{"formula": "Y2BiO2 (yttrium bismuth oxide)", "sg": "I4/mmm", "xc": "r2SCAN+SOC", "average DOS within approximately ±0.4 eV of the Fermi level [states/eV per atom]": 0.131}